{"compound": "Bi5SbSeTe8", "system": "sheet, -1% biaxial strain in its plane", "method": "DFT (PBEsol)", "ionization potential [eV]": 5.19}
{"compound": "HfSSe", "system": "nanosheet, constrained to the PtSSe lattice", "method": "HSE06 hybrid DFT", "ionization potential [eV]": 6.10}
{"compound": "tungsten disulfide", "system": "nanosheet", "method": "DFT-LDA", "ionization potential [eV]": 5.84}
{"compound": "hafnium diselenide", "system": "nanosheet, isotropic in-plane strain of -1%", "method": "DFT (PBEsol)", "ionization potential [eV]": 6.28}
{"compound": "SnPtSe4", "system": "sheet", "method": "DFT (PBEsol)", "ionization potential [eV]": 5.45}
{"compound": "Sn2GeS6", "system": "nanosheet", "method": "HSE06 hybrid DFT", "ionization potential [eV]": 7.27}
{"compound": "molybdenum disulfide", "system": "nanosheet", "method": "r2SCAN meta-GGA", "ionization potential [eV]": 6.11}
{"compound": "W3S4Se2", "system": "nanosheet", "method": "PW91", "remark": "doubtful", "ionization potential [eV]": 5.81}
{"compound": "HfTiS2Se2", "system": "nanosheet, +0.5% uniaxial strain along the shortest lattice vector", "method": "HSE06 hybrid DFT", "ionization potential [eV]": 6.04}
{"compound": "CdI2", "system": "sheet, +4% biaxial strain in its plane", "method": "HSEsol", "ionization potential [eV]": 7.25}
{"compound": "magnesium oxide", "system": "nanosheet", "method": "HSE06 hybrid DFT", "ionization potential [eV]": 5.99}
{"compound": "indium oxychloride", "system": "nanosheet, isotropic in-plane strain of +1.2%", "method": "optB88-vdW", "ionization potential [eV]": 7.95}